DFT results

## AgGe2Te3 (C2/m), C2/m order
HSE06 results
D(E) averaged from about 0.4 eV below to about 0.4 eV above EF: 0.344 states/eV per atom

## Ga3In5P8 (C2/m)
r2SCAN+rVV10 results
remark: doubtful
D(E) averaged from about 0.4 eV below to about 0.4 eV above EF: 0.420 states/eV per atom

## Ga3Sb4BN8 (P3m1), on the lattice of Ga3Al4BN8
r²SCAN results
D(E) averaged from about 0.4 eV below to about 0.4 eV above EF: 0.161 states/eV per atom

## Ga6N2P3As (P3m1)
HSE06 results
D(E) averaged from about 0.4 eV below to about 0.4 eV above EF: 0.032 states/eV per atom

## ZrNbSnS6 (P-31c)
TASK results
D(E) averaged from about 0.4 eV below to about 0.4 eV above EF: 0.233 states/eV per atom

## Cd2CuIr4Mn (P4/mmm)
GAM results
D(E) averaged from about 0.4 eV below to about 0.4 eV above EF: 1.178 states/eV per atom
degree of spin polarisation around EF: -16.08 %
highest spin magnetic moment among all atomic sites: 3.893 μB

## GaAl2Zn3Ir6 (Cmmm)
PBEsol results
D(E) averaged from about 0.4 eV below to about 0.4 eV above EF: 0.296 states/eV per atom

## V4ZrHf (Cm)
PBEsol results
D(E) averaged from about 0.4 eV below to about 0.4 eV above EF: 1.810 states/eV per atom

## Zn3GaFeO6 (R3m)
EV93 results
D(E) averaged from about 0.4 eV below to about 0.4 eV above EF: 0.226 states/eV per atom
degree of spin polarisation around EF: -65.11 %
highest spin magnetic moment among all atomic sites: 2.408 μB

## Si3C2Sn (P3m1), +1.5% biaxial strain in the (0001) plane, other dimensions held
r²SCAN results
D(E) averaged from about 0.4 eV below to about 0.4 eV above EF: 0.098 states/eV per atom
E_strain: 6.537 meV atom⁻¹
average in-plane normal stress (+ tensile, − compressive): 4.374 GPa

## GaIn5Co8Cu2 (I4/mmm)
r²SCAN results
D(E) averaged from about 0.4 eV below to about 0.4 eV above EF: 0.748 states/eV per atom
degree of spin polarisation around EF: -50.08 %
highest spin magnetic moment among all atomic sites: 1.736 μB

## V4Ag3CuO12 (Immm), +3% biaxial strain in the (001) plane
r²SCAN results
remark: doubtful: the average over energy may be far from the value at the Fermi level itself, and can even change the other way
D(E) averaged from about 0.4 eV below to about 0.4 eV above EF: 0.377 states/eV per atom

## Al9PdAg5 (R3)
HSE06 results
D(E) averaged from about 0.4 eV below to about 0.4 eV above EF: 0.229 states/eV per atom

## Ge13C (I-4m2)
r²SCAN results
D(E) averaged from about 0.4 eV below to about 0.4 eV above EF: 0.075 states/eV per atom

## CuCo2Ca2 (Immm), spins parallel
AM05 results
D(E) averaged from about 0.4 eV below to about 0.4 eV above EF: 1.056 states/eV per atom
degree of spin polarisation around EF: -44.88 %
highest spin magnetic moment among all atomic sites: 1.057 μB

## Ni8IrCoNb2 (P-4m2), +1.6% uniaxial strain along [100]
optPBE-vdW results
D(E) averaged from about 0.4 eV below to about 0.4 eV above EF: 1.058 states/eV per atom
degree of spin polarisation around EF: -25.22 %
highest spin magnetic moment among all atomic sites: 1.439 μB

## LaMnNP (P4/nmm), spins ferromagnetic
TM results
D(E) averaged from about 0.4 eV below to about 0.4 eV above EF: 0.328 states/eV per atom
degree of spin polarisation around EF: -17.75 %
highest spin magnetic moment among all atomic sites: 1.632 μB

## Cd8S3Se4Te (P4/mmm)
r²SCAN results
D(E) averaged from about 0.4 eV below to about 0.4 eV above EF: 0.101 states/eV per atom

## Ru2CaSrO6 (C2/m)
PBEsol results
D(E) averaged from about 0.4 eV below to about 0.4 eV above EF: 0.664 states/eV per atom
arithmetic mean of the Voigt and Reuss shear moduli: 88.45 GPa
VRH Young's modulus: 226.8 GPa
νH: 0.282
polycrystalline P-wave velocity: 6.839 km/s
S-wave velocity of the polycrystalline material: 3.769 km/s

## Ni3PdZr3P4 (Pm)
HSE06 results
D(E) averaged from about 0.4 eV below to about 0.4 eV above EF: 0.177 states/eV per atom

## MoMnF6 (P63/mmc)
PBEsol results
D(E) averaged from about 0.4 eV below to about 0.4 eV above EF: 0.862 states/eV per atom
degree of spin polarisation around EF: -10.40 %
highest spin magnetic moment among all atomic sites: 4.659 μB

## CaCu2O3 (Pmmn), -1.5% uniaxial strain along [100]
PBEsol results
D(E) averaged from about 0.4 eV below to about 0.4 eV above EF: 0.282 states/eV per atom
E_strain: 1.336 meV atom⁻¹
uniaxial tensile stress (negative in compression): -2.287 GPa

## Ge3Sc2Se3Te3 (R3m)
r2SCAN+rVV10 results
D(E) averaged from about 0.4 eV below to about 0.4 eV above EF: 0.199 states/eV per atom

## Ti6ZrHfN8 (Fmmm)
AM05 results
D(E) averaged from about 0.4 eV below to about 0.4 eV above EF: 0.399 states/eV per atom

## manganese dihydride (I4/mmm), at 10 GPa
MS-B86bl results
remark: not the ground state
D(E) averaged from about 0.4 eV below to about 0.4 eV above EF: 0.401 states/eV per atom
highest spin magnetic moment among all atomic sites: 2.555 μB

## Ga2Al4N3As3 (Cm), -1% uniaxial strain along [010]
r²SCAN results
D(E) averaged from about 0.4 eV below to about 0.4 eV above EF: 0.075 states/eV per atom
E_strain: 0.659 meV atom⁻¹
uniaxial tensile stress (negative in compression): -1.385 GPa

## CH4Bi2O (P-421m), at 3 GPa
rVV10 results
D(E) averaged from about 0.4 eV below to about 0.4 eV above EF: 0.190 states/eV per atom

## Pb8Si7C (R3m), on the lattice of Sn8Si7C
PBEsol results
D(E) averaged from about 0.4 eV below to about 0.4 eV above EF: 0.234 states/eV per atom

## InPdZrLi (P-43m)
mBEEF results
D(E) averaged from about 0.4 eV below to about 0.4 eV above EF: 0.296 states/eV per atom

## In8RhLa2 (P4/mmm), +1.5% shear strain between [001] and [110]
optB88-vdW results
D(E) averaged from about 0.4 eV below to about 0.4 eV above EF: 0.436 states/eV per atom

## PtTiO4 (P2/m)
PBEsol results
D(E) averaged from about 0.4 eV below to about 0.4 eV above EF: 0.124 states/eV per atom

## VNb4B6 (Cmmm)
SOGGA11 results
D(E) averaged from about 0.4 eV below to about 0.4 eV above EF: 0.356 states/eV per atom